DFT results

DFT-r2SCAN predicts that the (11-20) surface of TiTaCN (R3m) (6.1 Å film) has a density of states within about 0.2 eV of the Fermi level of 0.390 states/eV per atom.
DFT (LDA) gives CdSnSeTe (R3m) a density of states within about 0.2 eV of the Fermi level of 0.200 states/eV per atom and a mean Fermi velocity of 5.455 10⁵ m/s.
PBE+D3(BJ) predicts that a sheet of VSSe (P3m1) (1 layer) (remark: doubtful) has a density of states within about 0.2 eV of the Fermi level of 0.881 states/eV per atom.
PW91 gives the (101) surface of phi-AgIn2 (I4/mcm) (11.1 Å film) (remark: doubtful) a density of states within about 0.2 eV of the Fermi level of 0.382 states/eV per atom.
AM05 gives delta′-NbN (P6_3/mmc) a density of states within about 0.2 eV of the Fermi level of 0.209 states/eV per atom and a mean Fermi velocity of 4.549 10⁵ m/s.
DFT-PBEsol predicts that Mo (Im-3m) has a density of states within about 0.2 eV of the Fermi level of 0.629 states/eV per atom and a mean Fermi velocity of 7.772 10⁵ m/s.
DFT-PBEsol predicts that the (10-10) surface plane of NiFe (R-3m) (5.0 Å film) has a density of states within about 0.2 eV of the Fermi level of 1.086 states/eV per atom, a spin polarisation near the Fermi level of -67.99 % and a largest spin moment on one atom of 2.864 μB.
BLYP predicts that the (111) surface plane of NbCd3 (Pm-3m) (9.8 Å film) has a density of states within about 0.2 eV of the Fermi level of 0.946 states/eV per atom.
AM05 gives the (110) surface plane of TiVSi4 (F222) (4.0 Å film) a density of states within about 0.2 eV of the Fermi level of 0.673 states/eV per atom.
PBE+SOC gives a film, in (010) orientation, of WZrSi2 (about 10 Å thick (on the ordered crystal's own axes), with Ta for the outermost Zr) a density of states within about 0.2 eV of the Fermi level of 0.871 states/eV per atom.
DFT-PBE predicts that the (010) surface plane of HfTi2N3 (C2/c) (9.2 Å film) has a density of states within about 0.2 eV of the Fermi level of 0.405 states/eV per atom.
DFT-PBE predicts that Pt2GeSi (P2_1/m) has a density of states within about 0.2 eV of the Fermi level of 0.262 states/eV per atom.